Sc2Hf5S13 (R3) by r²SCAN+rVV10 => mass density 5.20 g/cm³, formation energy with respect to competing phases 20 meV/atom, E_coh per atom 5.98 eV atom⁻¹